{"compound": "sodium hydrogen selenide", "space_group": "R3̄m, no. 166", "method": "r2SCAN", "calculated E_gap [eV]": 3.24}